Computed values

We ran optB86b-vdW on IrPtSn₂ (space group P3̄m1, no. 164) and found that its ρ is 12.97 g/cc, its E_compound − E_competing phases is -10 meV atom⁻¹ and its density of states at the Fermi level is 0.40 per eV per atom.